Computed values

At the r2SCAN level, an In atom (bonded to 5 O; 3.52 Å from the defect) at interstitial H (charge -1; as H on metal; nearest metals Zn at 1.6 Å, Zn at 2.6 Å, Ga at 2.7 Å, Zn at 3.1 Å and In at 3.1 Å) in amorphous InGaZnO4 of low density (5.24 g/cm³) (remark: such values missed their lab check, which had only other elements; a learned potential made the glass; usually not the lowest form at this charge) shows a ¹¹⁵In nuclear quadrupole coupling constant (C_Q) of 210 MHz and a quadrupolar asymmetry of 0.68.